crystal & space group & case & method & remark & result \\
\hline
AuY & Cmcm, No. 63 & (111) face & r2SCAN+rVV10 & - & E_surf 1.26 J m-2 \\
N6Zr5 & C2/m, No. 12 & - & DFT-r2SCAN & - & mass density 6.33 g/cm^3; energy above the lowest-energy combination of other phases 28 meV per atom; E_coh per atom 7.03 eV atom⁻¹; density of states at the Fermi level 0.25 per eV per atom \\
Cs12Hg12InSb11Se36 & Cm, No. 8 & - & HSEsol & - & volume 31.7 Å3/atom \\
KO2Sn & P-1, No. 2 & - & derived from HSE06, and from the study of self-trapping (r2SCAN, with the carrier's self-interaction removed), with any spin-orbit correction & - & calculated energy gap, corrected for any spin-orbit coupling, minus the depth of the self-trapped electron state below the CBM 1.64 eV \\
Mo2O3 & R-3c, No. 167 & (11-20) face, on: cation & r2SCAN+U & with the H2O split & H2O adsorption energy at a metal or metalloid cation site -2.65 eV; E_ads(CO) − E_ads(H2O) on a metal or metalloid ion 1.34 eV \\
MgO6Sb2 & P-31m, No. 162 & (0001) face & r2SCAN+rVV10 & - & E_surf 0.94 J m-2 \\
Mo2NbTi2 & I4/mmm, No. 139 & (001) face & the study of adsorption in HSE06+D4 (starting from r2SCAN's structures) & - & energy of adsorption of oxygen from D4-corrected HSE06 -2.536 eV \\
Ba2O6UZn & Fm-3m, No. 225 & - & DFT-HSE06 & - & calculated min. direct gap 3.73 eV; mass density 7.58 g/cm^3; energy above the lowest-energy combination of other phases 39 meV per atom \\